Computed values

[r²SCAN] BaMnSbSe₄ (P2₁/c): maximum magnetic moment on an individual atom = 3.70 μB, Js = 0.00 T, energy by which FM order is favored over the best competing order = -54 meV per magnetic atom
[r2SCAN+rVV10] Sc₂SnTe₄ (C2/m), no spin: formation energy from the elements = -1.05 eV atom⁻¹
[HSE06] spinel Ni₂GeO₄: calculated E_gap = 3.88 eV
[r2SCAN+D4] Sc2I2Br (C2/m): formation energy from the elements = -1.32 eV atom⁻¹
[r²SCAN] VZnC (P-1): density ρ = 5.99 g/cm3, E_hull (compound itself excluded from the hull) = 82 meV per atom, atomisation energy per atom = 4.91 eV atom⁻¹, Fermi-level density of states = 0.36 per eV per atom
[r²SCAN] SrNi₄ZnP₃ (Cmcm): compression modulus = 129 GPa
[r²SCAN] BaHgGe₂O₆ (P1̄): formation energy from the elements = -1.85 eV atom⁻¹
[r²SCAN] Lu2RuO5 (P42/m) (remark: the magnetic order is undecided): maximum magnetic moment on an individual atom = 0.56 μB, Js = 0.12 T, energy by which FM order is favored over the best competing order = 0.0 meV per magnetic atom